Simulation summary

HfZrO$_4$ (No. 4), point defect Ta$_{\mathrm{Zr}}$, alloy with ordered site occupancies by r2SCAN meta-GGA → Bader charge on Ta for defect charge state q = -3 1.62 e
pair of neutral Os and Tl atoms in vacuum, lowest-energy state found, zero impact parameter, as a function of c.m. collision energy by scalar-relativistic LDA (remark: not checked against measurements) → distance of closest approach at 300 eV 1.032 Å, distance of closest approach at 1000 eV 0.787 Å, distance of closest approach at 3000 eV 0.594 Å
cluster of 5 Zn atoms on a MoSe$_2$ monolayer, adsorption only, no surface reaction by r2SCAN+rVV10 (remark: this method missed its lab check; a larger cell may hold a lower, longer shape) → E$_{upright}$/heaped − E$_{flat}$ 0.09 eV
otherwise H-terminated Si(110), band of the bend of SiH bonded to three Si (2 modes per cell) at the reacting site before the step SiH2Cl* → SiH* + HCl(g) (at two bonded surface atoms (Ge-SiH2Cl and Ge-H)), 1.3 nm² supercell by r2SCAN+rVV10 (remark: not checked against measurements) → per-cell infrared absorption intensity for light polarized normal to the surface 1.3 km/mol
HCOOH* → CHOH* + O* on Mo(321) already carrying 5.4 × 10¹⁴ I adatoms/cm², 1.11 nm² surface supercell by harmonic transition-state theory on r2SCAN+rVV10//rev-vdW-DF2 (remark: the same calculation in rev-vdW-DF2 missed its lab check on clean surfaces' barriers; the layer rearranges into a higher form than its reference, and a lower one may exist) → log10 of the rate constant of the forward reaction in s⁻¹ at 200 °C 10.1, log10 of the rate constant of the forward reaction in s⁻¹ at 300 °C 10.6, log10 of the rate constant of the forward reaction in s⁻¹ at 400 °C 10.9, 300 °C reverse rate constant per site at unit coverages, log10(k/s⁻¹) 1.2
Nb$_4$N$_3$ (No. 139), point defect Cl$_{\mathrm{i}}$, energetically preferred site, Cl with 6 Nb and 12 N neighbors, referenced to Cl$_2$ gas by r2SCAN meta-GGA (remark: not checked against measurements) → heat of solution without zero-point correction 2.50 eV, ZPE-corrected solution energy 2.54 eV
m-Hf$_{0.5}$Zr$_{0.5}$O$_2$ (111) slab in vacuum (P21/c, 6 cation layers), Hf and Zr in alternate planes, bare, doped with 1 Si for Hf per 49 Å² cell, dopants in the middle layers by r2SCAN+rVV10 (remark: not checked against measurements) → mean Si ECoN 4.0, avg. bond length (Si) 1.665 Å, ⟨q$_{Bader}$⟩ of Si 3.19 e, average change in the vectors between bonded atoms far from any dopant 0.06 Å
CoSi2 (Fm-3m), O trapped at a vacancy of Co by r2SCAN meta-GGA (remark: not checked against measurements) → common logarithm of the vacancy content per matrix atom that puts half of the O in O–vacancy complexes at 100 °C -16.8, common logarithm of the vacancy content per matrix atom that puts half of the O in O–vacancy complexes at 400 °C -9.3, common logarithm of the vacancy content per matrix atom that puts half of the O in O–vacancy complexes at 800 °C -5.8
the aqueous cleavage of the Ge-O bond of Ge(OGeH3)(OH)2-OGeH3 (a cluster model of GeO2) by OH⁻, 3 further explicit waters, etchant at 1 mol/L, associative path by ωB97M-V/C-PCM//B3LYP-D4 (remark: this method missed its lab check) → overall free-energy barrier ΔG‡ (25 °C, largest climb from the reactants or any earlier minimum) 37.7 kJ mol⁻¹, log10 of the per-bond transition state theory rate in s⁻¹ at 25 °C in 1 M etchant 6.2
amorphous HfO2 on amorphous InGaZn4O7, O atom (bonded to 1 In at 2.00 Å, 1 Hf at 2.00 Å and 1 Zn at 2.04 Å; bonded to the added In; 1.2 Å into the amorphous HfO2 from the interface) at In on Hf's site (charge -1; 0.6 Å into the amorphous HfO2 from the interface) in a stack by HSE06 hybrid DFT (remark: one small model of the interface) → q$_{IAO}$(O) in the ground state -0.91 e
H adsorbed on clean ZrN(100), coverage 14.3 nm⁻², surface unit cell of 0.84 nm² by r2SCAN+rVV10 (remark: a rebuilt layer, which a real surface needn't reach) → back-bond scission count per cell 6
gaseous MoBr2, name: molybdenum dibromide by G0W0@ωB97X-D3(BJ)//ωB97X-D3(BJ) (remark: not checked against measurements) → IE of occupied level 7, numbered from the top with degenerate levels merged 11.7 eV, IE of occupied level 8, numbered from the top with degenerate levels merged 11.9 eV, IE of occupied level 9, numbered from the top with degenerate levels merged 12.0 eV, IE of occupied level 10, numbered from the top with degenerate levels merged 12.4 eV, IE of occupied level 11, numbered from the top with degenerate levels merged 12.8 eV, IE of occupied level 12, numbered from the top with degenerate levels merged 23.6 eV
GaAs(110), clean surface, band of the symmetric Mo-O stretch of O bonded to Ga and Mo (one mode per cell) at the reacting site after the step MoO2Cl2 → MoO2Cl* + Cl*, 1.4 nm² supercell by DFT (PBEsol) (remark: the product may have lower forms) → bond length averaged over the stretching bonds 1.732 Å
adsorbed layer of AlCl on Al-terminated NiAl(100), 1.0 nm² surface supercell by rev-vdW-DF2 → Φ(θ = 8.0 nm⁻²) 5.31 eV, Bader net charge per adsorbed species (mean) at 8.0/nm² -0.11 e, Φ(θ = 9.0 nm⁻²) 5.02 eV, Bader net charge per adsorbed species (mean) at 9.0/nm² -0.15 e, Φ(θ = 10.0 nm⁻²) 4.63 eV, Bader net charge per adsorbed species (mean) at 10.0/nm² -0.12 e
ZnInGaO4 (R3m), interstitial Co, with the pure elements as reservoirs by HSE06 hybrid DFT (remark: a lower state may be missing; a hybrid suits this metal reservoir poorly; not checked against measurements) → formation energy with the Fermi level at midgap -0.23 eV, equilibrium charge state for a mid-gap Fermi level 2 e, defect formation energy of the +2 charge state for E$_F$ at the valence band edge -3.29 eV, defect formation energy of the +1 charge state for E$_F$ at the valence band edge -0.41 eV
layered hexagonal (held flat) Al0.67Sc0.33N with C on 2.08% of the anion sites and O on 2.08% of the anion sites, cell and ions relaxed to zero stress, single Al$_{32}$Sc$_{16}$CN$_{46}$O SQS cell by HSE06 on r2SCAN+rVV10 geometries (remark: not checked against measurements) → VBO vs. wurtzite phase, anion-site alignment 0.93 eV, E$_{CBM}$ − E$_{CBM}$(wurtzite), aligned at the anions -0.48 eV
amorphous In-Ga-Zn oxide (In:Ga:Zn = 2:1:1), In atom (bonded to 6 O; 3.20 Å from the defect) at interstitial H (charge +1; as a hydroxyl; nearest metals Ga at 2.3 Å, In at 2.6 Å, In at 2.8 Å, Ga at 3.1 Å and In at 3.2 Å) by LAK on r2SCAN geometries (remark: such values missed their lab check, which had only other elements; a learned potential made the glass; includes a lasting rearrangement of the glass) → ¹¹⁵In quadrupole coupling C_Q (eQV_zz/h) -212 MHz
an O vacancy holding one H in amorphous In-Sn oxide (In:Sn = 5:1) by HSE06 (relaxed in HSE06) (remark: a learned potential made the glass; not checked against measurements; in r2SCAN it would probably ionise first at some sites) → σ of the lowest single-hop energy barrier over sites, metal-bound H → hydroxyl, charge +1 0.40 eV
amorphous SnO2, reaction Sn-O + CH3OH → Sn-OCH3 + H-O of one molecule with one Sn-O bond, at one 2.09 Å bond picked for a low product, with the attacked Sn bonded to 6 O, and the leaving O to 3 Sn at angles of 106° and 124° to the bond by transition-state theory on r2SCAN+rVV10 (remark: not checked against measurements; a learned potential made the glass; other bonds change too; may be several orders of magnitude too high; the search is unsure in glasses with a metal; includes the molecule's move from another atom, where it may react more easily; a higher saddle may lie on the way; no tunnelling or back reaction) → log10 of the reaction rate constant k in s⁻¹ at 25 °C, starting from the molecular precursor state beside the bond -6.4
diamond-cubic Ge (No. 227), point defect H$_{\mathrm{i}}$, at the measured lattice, charge 0, spin 1/2, about D3d symmetry by HSE06 hybrid DFT (remark: this charge is never the stable one; probably depends on the cell's size) → combined contribution of all germanium atoms to the net spin magnetisation 0.92 electrons, combined contribution of all hydrogen atoms to the net spin magnetisation 0.08 electrons
adsorbate-free cubic-phase TaN(100) with structural distortion, B atom (bonded to 4 H and B; one of 2 alike) of intact adsorbed B2H6, adsorbate coverage of 0.65 per nm² by RPBE ΔSCF on r2SCAN+rVV10 geometries (remark: not checked against measurements; the thin slab distorts; the surface is metastable, as it has a lower form; the slab is probably too thin, so it may be 0.4 eV off; at best metastable, as a reacted form is lower) → E$_B$(B 1s) + Φ(adsorbate-free surface) − E$_B$(B 1s, B bonded to 4 H and B in B$_2$H$_6$ gas) -3.88 eV
HfC (No. 225), Ca diffusing by the vacancy mechanism, on the Hf sublattice, in a pair with one Hf vacancy by r2SCAN meta-GGA (remark: not checked against measurements; an upper bound; a lower path may be missing; activation energies built on it missed their lab check) → E$_m$ (3D) 5.24 eV, energy of the highest solute–vacancy exchange transition state above the lowest-energy solute–vacancy pair 4.31 eV
AlN(0001) surface with three F atoms per four surface Al atoms, C atom (bonded to 3 H and Al, and to Al of the surface) of intact adsorbed AlMe2Cl, adsorbate coverage of 1.00 per nm² by r2SCAN ΔSCF on r2SCAN+rVV10 geometries (remark: not checked against measurements; the slab has an unscreened polarization field; at best metastable, as a reacted form is lower; a bond of the surface opens) → C 1s XPS chemical shift vs. gas-phase Al(CH3)2Cl (its C bonded to 3 H and Al) 0.35 eV, initial-state component of the C 1s core-level binding energy shift, referenced to C bonded to 3 H and Al in isolated gas-phase AlMe2Cl 1.78 eV, C 1s CLS final-state contribution (ref. C bonded to 3 H and Al, gaseous AlMe2Cl) -1.43 eV
alpha-Al2O3 (R-3c), C on Al's site next to C on Al's site, charge +3, spin 1/2, about C1 symmetry, nucleus: Al with 6 O at 1.81 to 2.19 Å, 1.9 Å from the atom with the most spin by r2SCAN on HSE06 geometries (remark: the isotropic part lacks core polarization) → ²⁷Al Fermi contact coupling A$_{iso}$ -17.4 MHz, ²⁷Al anisotropic hyperfine constant b (A∥ = a + 2b) 0.91 MHz